First-principles data

AM05 run on In2CS (space group P-4m2) finished: m_h* (harmonic average over directions) = 0.179 m_0
r²SCAN run on sodium thioarsenate (Na3AsS4) (space group I-42m) finished: m_h* (harmonic average over directions) = 1.887 m_0